First-principles data

Compound	Case	Theory	Remark	Result
Si vacancy with added 2 H near the interface of SiO2 on Si(001) (model 3)	3.4 Å into the Si from interface 1	HSE06	one site in one model; this method missed its lab check	isotropic 29Si hyperfine splitting constant of the atom bearing the most spin density, in the -1 charge state -556.3 MHz
an N vacancy with added 2 F near the interface of Si3N4 on Si(001)	0.1 Å into the Si from interface 1	HSE06	one site in one model; this method missed its lab check	isotropic 29Si hyperfine splitting constant of the atom bearing the most spin density, in the 0 charge state -260.3 MHz
interstitial H near the interface of SiO2 on 4H-SiC(1-100)	5.6 Å into the amorphous SiO2 from interface 2, bonded to 1 O at charge +1, bonded to 1 Si at charge -1	HSE06	one site in one model; the H stays a proton, with its electrons on the stack's own atoms; this method missed its lab check	isotropic 29Si hyperfine splitting constant of the atom bearing the most spin density, in the 0 charge state -1306.2 MHz
V_O near the SiO$_{2}$/Si$_{3}$N$_{4}$ interface	4.1 Å into the amorphous SiO2 from interface 2, at a site bonded to 2 Si	HSE06	one site in one model; this method missed its lab check	isotropic 29Si hyperfine splitting constant of the atom bearing the most spin density, in the -1 charge state -1199.2 MHz
Si dangling bond back-bonded to three Si atoms near the Al$_{2}$O$_{3}$/Si(001) interface	0.9 Å into the Si from interface 1, the upper (001) face of Si against Al2O3	HSE06	one site in one model; this method missed its lab check	isotropic 29Si hyperfine splitting constant of the atom bearing the most spin density, in the 0 charge state -177.2 MHz
Si vacancy near the pseudomorphic Si$_{0.75}$Ge$_{0.25}$/Si(001) interface	2.0 Å into the Si from interface 1, at a site bonded to 4 Si	HSE06	one site in one model; this method missed its lab check	isotropic 29Si hyperfine splitting constant of the atom bearing the most spin density, in the -1 charge state -366.5 MHz
H interstitial at the SiO$_{2}$/Si$_{0.75}$Ge$_{0.25}$(110) interface (Si$_{0.75}$Ge$_{0.25}$ strained to Si)	0.1 Å into the Si0.75Ge0.25 from interface 2, bonded to 2 Si at charge +1, bonded to 1 Si at charge -1	HSE06	one site in one model; this method missed its lab check	isotropic 29Si hyperfine splitting constant of the atom bearing the most spin density, in the 0 charge state -266.4 MHz
V_O–H complex near the Si(001)/Si$_{4}$O$_{5}$N$_{2}$ interface	0.3 Å into the amorphous Si4O5N2 from interface 1	HSE06	one site in one model; this method missed its lab check	isotropic 29Si hyperfine splitting constant of the atom bearing the most spin density, in the 0 charge state -282.7 MHz
interstitial H near the interfaces of the HfO$_{2}$/SiO$_{2}$ stack on Si(001)	0.7 Å into the Si from interface 1, the upper (001) face of Si against SiO2, bonded to 2 Si at charge +1, bonded to 1 Si at charge -1	HSE06	one site in one model; this method missed its lab check	isotropic 29Si hyperfine splitting constant of the atom bearing the most spin density, in the 0 charge state -171.9 MHz